At the DFT (PBEsol) level, a nickel interstitial in cubic InP (F-43m) (charge +1, 1 unpaired electron) (remark: its small supercell probably lowers the symmetry; from a small supercell, whose images affect the defect strongly; sensitive to a small gap between the defect's levels) shows a radial force constant of the shortest Ni–P pair of 4.0 eV/Å², a k_stretch(Ni–P) for the 2nd closest P atom to Ni of 2.2 eV/Å², a spring constant for stretching between nickel and the 3rd closest phosphorus atom of 2.4 eV/Å², a radial force constant of the shortest Ni–In pair of 2.5 eV/Å² and a radial force constant k_r between Ni and each of the 2nd to 3rd closest neighbouring In atoms of 1.9 eV/Å².